At the r²SCAN+rVV10 level, Al_S defect in a free-standing 2H-MoS$_2$ monolayer shows a stable defect charge q (E$_F$ = midgap) of 0.00 e. According to dielectric-dependent range-separated hybrid r²SCAN, Sn on S's site in free-standing monolayer 1T-HfS2 (remark: a further charge may be stable; a charge is only barely stable) has a stable defect charge q (E$_F$ = midgap) of 2 e, a most positive stable charge state of 2 e and a most negative stable charge state of -2 e. At the HSE06 hybrid DFT level, Cr_W defect in a free-standing 2H-WS$_2$ monolayer shows a stable defect charge q (E$_F$ = midgap) of 0.00 e, a most positive stable charge state of 0.00 e and a most negative stable charge state of -1 e. According to rev-vdW-DF2, the Ni adatom defect in free-standing monolayer phosphorene has a stable defect charge q (E$_F$ = midgap) of 0.00 e. According to r²SCAN+rVV10, an adsorbed Se atom on an isolated WSe$_2$ monolayer (2H polytype) with both in-plane lattice constants expanded by 2% has a stable defect charge q (E$_F$ = midgap) of 0.00 e. According to dielectric-dependent range-separated hybrid r²SCAN, Pd on Pt's site beside a vacancy of Se in free-standing monolayer 1T-PtSe2 has a stable defect charge q (E$_F$ = midgap) of 0.00 e, a most positive stable charge state of 1 e and a most negative stable charge state of -1 e. According to r²SCAN+rVV10, free-standing hexagonal BN monolayer with one B atom replaced by Sn has a stable defect charge q (E$_F$ = midgap) of -1 e. At the r²SCAN+rVV10 level, B interstitial inside the layer of free-standing monolayer 2H-MoTe$_2$ shows a stable defect charge q (E$_F$ = midgap) of 0.00 e.